Simulation summary

r2SCAN meta-GGA predicts that Ru2Si (No. 62) has a formation energy from the elements of -0.4 eV per atom.
r2SCAN meta-GGA gives Hg2Ge2AsP3 (No. 5) a formation energy from the elements of 0.0 eV per atom.
r²SCAN+rVV10 gives Sr4Ge3N2 (No. 11) a formation energy from the elements of -0.8 eV per atom.
GGA-PBEsol gives ZrZn3 (No. 221) a formation energy from the elements of -0.3 eV per atom.
r²SCAN+rVV10 gives CdTe2 (No. 9) a formation energy from the elements of -0.3 eV per atom.
r²SCAN+rVV10 gives HgCdBr4 (No. 166) a formation energy from the elements of -0.8 eV per atom.
r²SCAN+rVV10 predicts that MgRu2O8 (P1) has a formation energy from the elements of -1.1 eV per atom.
r²SCAN+rVV10 gives MgCd3Se4 (No. 215) a formation energy from the elements of -0.9 eV per atom.
r2SCAN meta-GGA gives LuScAl6 (No. 225) a formation energy from the elements of -0.5 eV per atom.
r2SCAN meta-GGA gives V6CoGa (P4/mmm) a formation energy from the elements of -0.1 eV per atom.
r2SCAN meta-GGA predicts that L12 MnPt3 (No. 221) has a formation energy from the elements of -0.5 eV per atom.
r²SCAN+rVV10 predicts that Be3InPS3 (No. 160) has a formation energy from the elements of -0.8 eV per atom.
r2SCAN meta-GGA gives Ba2Zn2ClF7 (P21/m) a formation energy from the elements of -3.3 eV per atom.
r2SCAN meta-GGA predicts that RhIrSb2Se2 (No. 4) has a formation energy from the elements of -0.6 eV per atom.
r²SCAN+rVV10 gives AlTiN2 (P4/nmm) a formation energy from the elements of -1.7 eV per atom.
r2SCAN meta-GGA predicts that CsKSb (R-3m) has a formation energy from the elements of -0.5 eV per atom.